First-principles data

wurtzite AlN with Zn on 16.7% of the cation sites and Ti on 16.7% of the cation sites, (0001) film at -1% biaxial strain, one quasi-random Al32Zn8Ti8N48 cell
functional: DFT-PBEsol
remark: not checked against measurements
a lattice parameter: 3.136 angstrom
lattice parameter c: 5.072 angstrom

layered hexagonal (held flat) AlN with In on 8.33% of the cation sites, clamped to the wurtzite phase's (0001) plane at 0% biaxial strain, one quasi-random Al44In4N48 cell
functional: DFT-r2SCAN
remark: not checked against measurements
a lattice parameter: 3.142 angstrom
lattice parameter c: 4.544 angstrom

Be/Ge co-substituted wurtzite AlN with cation-site fractions of 25% Be and 25% Ge, fully relaxed Al24Be12Ge12N48 supercell, one special quasi-random structure
functional: DFT-PBEsol
remark: not checked against measurements
a lattice parameter: 3.049 angstrom
lattice parameter c: 4.925 angstrom

polar orthorhombic (Pca21) ZrO2 with Ge on 6.25% of the cation sites and uncompensated vacancies on 1.56% of the O sites, stress-free, one quasi-random Zr30Ge2O63 cell
functional: r2SCAN+rVV10
remark: not checked against measurements
a lattice parameter: 5.286 angstrom
unit-cell parameter b: 5.048 angstrom
lattice parameter c: 5.087 angstrom

rutile TiO2 supercell (8 formula units) containing 2 interstitial Li plus 2 Y substituting for Ti, lowest arrangement found, stress-free, space group Ima2, the ideal rutile cell's axes a ≤ b
functional: r2SCAN+rVV10
remark: not checked against measurements
unit cell parameter a: 4.834 angstrom
b lattice parameter: 4.834 angstrom
c: 3.118 angstrom
volume per formula unit: 36.27 Å3
largest departure of a unit-cell angle from 90°: 5.3 deg

SrHfO3 (perovskite), Pnma phase, (001) film biaxially strained by 0%, pseudocubic setting with a ≤ b
functional: DFT-PBEsol
remark: not checked against measurements
unit cell parameter a: 4.071 angstrom
b lattice parameter: 4.071 angstrom
c: 4.074 angstrom
volume per formula unit: 67.52 Å3
mean octahedron–anion–octahedron bond angle: 156.5 deg
largest departure of a unit-cell angle from 90°: 0.4 deg

Ca/Hf co-substituted wurtzite GaN with cation-site fractions of 16.7% Ca and 16.7% Hf, fully relaxed Ga32Ca8Hf8N48 supercell, one special quasi-random structure
functional: DFT (LDA)
remark: not checked against measurements
a lattice parameter: 3.318 angstrom
lattice parameter c: 5.238 angstrom

tetragonal Zr3Al2 (P42/mnm)
functional: DFT-r2SCAN
unit-cell parameter a: 7.658 angstrom
c: 6.984 angstrom
observed: a = 7.63, c = 6.998 Å (Zr3Al2 type)

wurtzite AlN with P on 2.08% of the anion sites, stress-free, Al48PN47 cell
functional: DFT-PBEsol
remark: not checked against measurements
a lattice parameter: 3.128 angstrom
lattice parameter c: 5.009 angstrom

wurtzite ZnO with Mg on 50% of the cation sites, (0001) film at 0% biaxial strain, one quasi-random Zn24Mg24O48 cell
functional: r2SCAN+rVV10
remark: not checked against measurements
a lattice parameter: 3.247 angstrom
lattice parameter c: 5.133 angstrom

wurtzite GaN with Zn on 12.5% of the cation sites and Ti on 12.5% of the cation sites, stress-free, one quasi-random Ga36Zn6Ti6N48 cell
functional: DFT-PBEsol
remark: not checked against measurements
a lattice parameter: 3.207 angstrom
lattice parameter c: 5.181 angstrom

rock salt Al0.75Sc0.25N with Ca on 2.08% of the cation sites and Zr on 2.08% of the cation sites, stress-free, one quasi-random Al34Sc12ZrCaN48 cell
functional: DFT (LDA)
remark: not checked against measurements
a lattice parameter: 4.170 angstrom

Ca-substituted wurtzite ZnO (8.33% cation-site substitution), fully relaxed Zn44Ca4O48 supercell, one special quasi-random structure
functional: DFT (LDA)
remark: not checked against measurements
a lattice parameter: 3.231 angstrom
lattice parameter c: 5.165 angstrom

polar orthorhombic HfO2 (S.G. 29, Pca21), 3.12% O site vacancies, uncompensated, (111) film, biaxial misfit strain +2%, Hf32O62 computational cell
functional: r2SCAN+rVV10
remark: not checked against measurements
a lattice parameter: 5.277 angstrom
unit-cell parameter b: 5.059 angstrom
lattice parameter c: 5.059 angstrom

layered hexagonal phase of GaN with zirconium on 12.5% of the cation sites and a compensating cation-vacancy concentration of 4.17% of those sites, constrained to stay flat, fully relaxed Ga40Zr6N48 supercell, one special quasi-random structure
functional: r2SCAN+rVV10
remark: not checked against measurements
a lattice parameter: 3.355 angstrom
lattice parameter c: 4.709 angstrom

Er-substituted wurtzite GaN (16.7% cation-site substitution), fully relaxed Ga40Er8N48 supercell, one special quasi-random structure
functional: DFT-PBEsol
remark: not checked against measurements
a lattice parameter: 3.281 angstrom
lattice parameter c: 5.247 angstrom

Ruddlesden-Popper-type Ca3Ti2O7, (001) film at -2% biaxial strain, space group Cmc21, the ideal Ruddlesden-Popper cell's axes a ≤ b
functional: DFT-PBEsol
remark: not checked against measurements
unit cell parameter a: 3.750 angstrom
b lattice parameter: 3.750 angstrom
c: 19.654 angstrom
volume per formula unit: 138.21 Å3
mean octahedron–anion–octahedron bond angle: 154.9 deg

Lu-substituted wurtzite GaN (50% cation-site substitution), fully relaxed Ga24Lu24N48 supercell, one special quasi-random structure
functional: DFT-HSE06
remark: not checked against measurements
a lattice parameter: 3.488 angstrom
lattice parameter c: 5.248 angstrom

Pd3Pb (Pm-3m)
functional: DFT-PBEsol
unit-cell parameter a: 4.037 angstrom
observed: a = 4.035 Å (L1_2)

rutile TiO2 with 4 Ga_Ti and 2 V_O per 8-f.u. cell, lowest in energy of the arrangements tried, relaxed to σij = 0, P1 space group, indexed on the ideal rutile cell with a ≤ b
functional: DFT-PBEsol
remark: not checked against measurements; the rutile cell is probably only metastable
unit cell parameter a: 4.533 angstrom
b lattice parameter: 4.605 angstrom
c: 3.005 angstrom
volume per formula unit: 31.35 Å3
largest departure of a unit-cell angle from 90°: 0.6 deg

layered hexagonal phase of Zn0.67Mg0.33O with tin on 2.08% of the cation sites and a compensating cation-vacancy concentration of 2.08% of those sites, constrained to stay flat, fully relaxed Zn30Mg16SnO48 supercell, one special quasi-random structure
functional: r2SCAN+rVV10
remark: not checked against measurements
a lattice parameter: 3.439 angstrom
lattice parameter c: 4.366 angstrom

(Mg, Hf) co-doped layered hexagonal GaN with 25% Mg and 25% Hf on the cation sites, layers held flat, fully relaxed Ga24Mg12Hf12N48 supercell, one special quasi-random structure
functional: DFT-r2SCAN
remark: not checked against measurements
a lattice parameter: 3.503 angstrom
lattice parameter c: 4.540 angstrom

B1-phase Al0.75Sc0.25N with B occupying 12.5% of cation sites, fully relaxed Al30Sc12B6N48 supercell, one special quasi-random structure
functional: DFT-PBEsol
remark: not checked against measurements
a lattice parameter: 4.188 angstrom

Zn/Ge co-substituted wurtzite AlN with cation-site fractions of 4.17% Zn and 4.17% Ge, fully relaxed Al44Zn2Ge2N48 supercell, one special quasi-random structure
functional: DFT-r2SCAN
remark: not checked against measurements
a lattice parameter: 3.113 angstrom
lattice parameter c: 5.000 angstrom